First-principles data

Formula & Case & Method & Remark & Base-10 logarithm of the rate constant for desorption of the intact molecule in s⁻¹ at 450 °C \\
\hline
amorphous SiO$_{2}$ surface with 4.1 OH groups per nm² after Ru(tmm)(CO)$_{3}$ reacts with O-H* to form O-Ru(CO)$_{3}$(tmm·H)* & H2 adsorbed, A = 1.45 nm² per cell & transition-state theory on ωB97M-V//r2SCAN+rVV10 & not checked against measurements; one patch of a glass that a learned potential made; the slab has a lower form & 13.2 \\